Calculated properties

rhombohedral LaNi$_2$RhGa$_4$ in #166 | r²SCAN | ε′(633 nm) -0.46 | imaginary dielectric function ε$_2$(633 nm) 17
Sb16S3 in R-3m | r2SCAN+rVV10 | resistivity × MFP, worst axis 198 ×10⁻¹⁶ Ω m²